Computed values

Formula  Symmetry  Functional  Volume [Å³/atom]
TaNaN₂  R-3m  DFT (r2SCAN)  12